Computed values

crystal; system; functional; remark; result
F at the Rh/TaN coincidence phase boundary, (111) plane of Rh against the N-terminated (0001) plane of WC-type TaN; 1 solute per 1.00 nm², 16:13 surface unit cell match, twist angle 13.9°, TaN strain 1.5% and 1.5%; r2SCAN; "not checked against measurements; an idealized interface, with no sites tried inside the TaN; the fracture surfaces are metastable; the host has moments that may be an artifact"; surface segregation energy, substitutional solute in bulk Rh to the TaN fracture surface, negative if bound -6.63 eV
silicon at the coincidence-lattice interface of rhodium (111) with the nitrogen-terminated (111) face of TiN; 1 solute per 1.00 nm², 16:13 surface unit cell match, twist angle 13.9°, TiN strain -0.4% and -0.4%; r2SCAN; "not checked against measurements; an idealized interface, with no sites tried inside the TiN; the host has moments that may be an artifact"; E_seg,FS (solute, bulk Rh substitutional site to Rh fracture surface, negative if bound) -0.65 eV
P located at the Σ5 (001) twist grain boundary of fcc Rh; area per solute atom of 0.72 nm²; r2SCAN; not checked against measurements; E_seg^FS (substitutional site in bulk Rh → most stable site on either fracture surface, negative = bound) -2.71 eV